Computed values

Task: estimate the r2SCAN meta-GGA result for the Σ43 (335)[1-10] symmetric tilt grain boundary in fcc Cu (elongated perpendicular to the interface at 0 K, in-plane lattice constrained, 44-site bicrystal, least width 2.5 Å, interfaces separated by 12 Å, 450 eV cutoff) (remark: the cell's two boundaries interact).
Answer: mean lateral stress σ_lat at the normal-stress peak, tension positive 10.1 GPa and boundary shear stress at the highest normal stress 0.0 GPa

Q: What does r2SCAN meta-GGA give for Pb occupying Au lattice sites at the Σ7 (321)[-111] symmetric tilt grain boundary in fcc Au (0.32 nm² of boundary per Pb atom, tensile test along the boundary normal at T = 0 K, in-plane lattice constants held fixed, 44-site bicrystal, shortest in-plane dimension 5.1 Å, boundary separation 12 Å) (remark: a rearranged structure's, as its atoms slid first)?
A: The mean lateral stress σ_lat at the normal-stress peak, tension positive is 6.2 GPa and the boundary shear stress at the highest normal stress is 0.0 GPa.